DFT results

When the (010) face of ordered Cd0.25Zn0.75S in Cm, no. 8 (5.8-Å-thick slab) is calculated with LDA, the VBM depth below vacuum is 6.24 eV.

When the (010) face of SrCuBiS3 in P2_1/m, no. 11 (5.9-Å-thick slab) is calculated with PBEsol+D3(BJ), the VBM depth below vacuum is 4.31 eV.

When the (110) surface of ZrPbO4 in I41md (12.3 Å film) is calculated with PBEsol, the VBM depth below vacuum is 7.64 eV.

When the (11-20) face of CuInO3 in R3m, no. 160 (10.2-Å-thick slab) is calculated with PBEsol (remark: doubtful: the cells may differ in a second way, such as a distortion that only some of them made, so their differences needn't come from the stated change), the VBM depth below vacuum is 5.93 eV.

When the (100) face of HfSi2C3 in Imm2, no. 44 (6.4-Å-thick slab) is calculated with PBEsol, the VBM depth below vacuum is 4.47 eV.

We ran rev-vdW-DF2 on a (001)-oriented slab of HfSnO4 (thickness: approx. 10 Å, indexing: ordered cell) and found that its VBM depth below vacuum is 6.93 eV.

We ran r2SCAN on the (11-20) face of cesium strontium bromide in R3c, no. 161 (16.7-Å-thick slab) and found that its VBM depth below vacuum is 6.86 eV.

We ran LDA on a 2D form of WMoSe2Te2 in Cm, no. 8 (number of layers: 3) (remark: doubtful) and found that its VBM depth below vacuum is 5.10 eV.

We ran r2SCAN on the (010) surface of Mg6SSe5 in C2/m (11.5 Å film) and found that its VBM depth below vacuum is 5.23 eV.

We ran PBEsol on the (110) face of full-Heusler Sr2AuBi (11.1-Å-thick slab) and found that its VBM depth below vacuum is 3.17 eV.

When the (100) face of SrAu2SiSe4 in I222, no. 23 (6.6-Å-thick slab) is calculated with PBEsol+D3, the VBM depth below vacuum is 5.60 eV.

We ran r²SCAN+rVV10 on the (100) face of magnesium acetylide in P4_2/mnm, no. 136 (11.8-Å-thick slab) and found that its VBM depth below vacuum is 6.47 eV.

When the (110) face of Cd2OSe in I-42d, no. 122 (7.9-Å-thick slab) is calculated with r2SCAN, the VBM depth below vacuum is 5.81 eV.

When the (001) face of caesium borohydride in F-43m, no. 216 (14.4-Å-thick slab) is calculated with LDA, the VBM depth below vacuum is 6.38 eV.

When the (001) face of ScPdP in Pnma, no. 62 (3.7-Å-thick slab) is calculated with PBEsol, the VBM depth below vacuum is 3.90 eV.

When the (010) face of Ga2AlBAs4 in Cm, no. 8 (9.6-Å-thick slab) is calculated with HISS, the VBM depth below vacuum is 5.67 eV.

When the (100) face of ordered In0.8Ga0.2As in I-4, no. 82 (19.0-Å-thick slab) is calculated with HSE06, the VBM depth below vacuum is 4.89 eV.

We ran GAM on the (100) face of ordered InP0.5As0.5 in Pca2_1, no. 29 (10.9-Å-thick slab) and found that its VBM depth below vacuum is 4.95 eV.

We ran r2SCAN on the (010) face of InAl4P2As3 in Cm, no. 8 (4.0-Å-thick slab) and found that its VBM depth below vacuum is 5.95 eV.

When a 2D form of Ge2Si10H3 is calculated with TM, the VBM depth below vacuum is 4.54 eV.

When the (110) face of rutile magnesium fluoride (9.8-Å-thick slab) is calculated with HISS, the VBM depth below vacuum is 11.32 eV.

We ran N12 on the (11-20) face of InAl3PAs3 in P3m1, no. 156 (4.0-Å-thick slab) and found that its VBM depth below vacuum is 5.40 eV.

We ran r2SCAN on the (100) face of rubidium calcium chloride in P4/mbm, no. 127 (11.0-Å-thick slab) and found that its VBM depth below vacuum is 7.38 eV.

When the (10-10) face of BaPdO3 in P6_3mc, no. 186 (9.8-Å-thick slab) is calculated with PBEsol, the VBM depth below vacuum is 3.84 eV.